DFT results

Ba₆SSe₃Te₂ (space group C2/m, #12) by SCAN+rVV10 (remark: doubtful: it includes the strain energy of another functional's geometry) => heat of formation -2.24 eV atom⁻¹